[PBEsol+DMFT] OsMn₂Si (F4̄3m, No. 216): largest lasting moment of a d shell in the paramagnet = 2.484 μB, largest instantaneous moment of a d shell = 2.865 μB
[PBEsol+DMFT] PtPd₆ (C2/m, No. 12): largest lasting moment of a d shell in the paramagnet = 0.107 μB, largest instantaneous moment of a d shell = 0.745 μB, mass enhancement of the quasiparticles = 1.163
[PBEsol+DMFT] CuV₇ (I4/mmm, No. 139): largest lasting moment of a d shell in the paramagnet = 0.311 μB, largest instantaneous moment of a d shell = 1.945 μB, mass enhancement of the quasiparticles = 1.340
[PBEsol+DMFT] Ga₂CoSc₂ (Amm2, No. 38): largest lasting moment of a d shell in the paramagnet = 0.229 μB, largest instantaneous moment of a d shell = 1.439 μB, mass enhancement of the quasiparticles = 1.234
[PBEsol+DMFT] Sn2FeTe2F2 (P-4m2): largest lasting moment of a d shell in the paramagnet = 3.702 μB, largest instantaneous moment of a d shell = 3.768 μB
[PBEsol+DMFT] Au₂Pt₉Mn (P4/mmm, No. 123), under biaxial strain of -1.5% in the (100) plane: largest lasting moment of a d shell in the paramagnet = 3.991 μB, largest instantaneous moment of a d shell = 4.096 μB
[PBEsol+DMFT] NbTa₄C₄ (I4/m, No. 87): largest lasting moment of a d shell in the paramagnet = 0.121 μB, largest instantaneous moment of a d shell = 1.679 μB, mass enhancement of the quasiparticles = 1.037
[PBEsol+DMFT] Pt₃RuNb₂Si₄ (P4̄m2, No. 115), P = 15 GPa: largest lasting moment of a d shell in the paramagnet = 0.271 μB, largest instantaneous moment of a d shell = 1.752 μB, mass enhancement of the quasiparticles = 1.197
[PBEsol+DMFT] Sn₂In₃Ni₄Sb (P3m1, No. 156): largest lasting moment of a d shell in the paramagnet = 0.043 μB, largest instantaneous moment of a d shell = 0.964 μB, mass enhancement of the quasiparticles = 1.173
[PBEsol+DMFT] AlTi₃ (Pm3̄n, No. 223): largest lasting moment of a d shell in the paramagnet = 0.279 μB, largest instantaneous moment of a d shell = 1.677 μB, mass enhancement of the quasiparticles = 1.297
[PBEsol+DMFT] Ga₄Ti (Im3̄m, No. 229): largest lasting moment of a d shell in the paramagnet = 0.346 μB, largest instantaneous moment of a d shell = 1.605 μB, mass enhancement of the quasiparticles = 1.159
[PBEsol+DMFT] Ni₄Pd₃Pt (I4/mmm, No. 139): largest lasting moment of a d shell in the paramagnet = 0.488 μB, largest instantaneous moment of a d shell = 1.059 μB, mass enhancement of the quasiparticles = 2.143